* the aqueous half-reaction [MoOCl(OH)2(H2O)2] + H⁺ + e⁻ ⇌ [MoCl(OH)3(H2O)2]: PBE0-D3(BJ)/SMD//B3LYP-D4 with no outer waters (remark: the same calculation in ωB97M-V/SMD missed its lab check; the method's mean absolute error on like measurements is 0.38 V) E⁰ vs. standard hydrogen electrode -0.17 V